HfCaO3 (Cmcm, orthorhombic) / r2SCAN+D3(BJ) / atomic volume 12 A^3/atom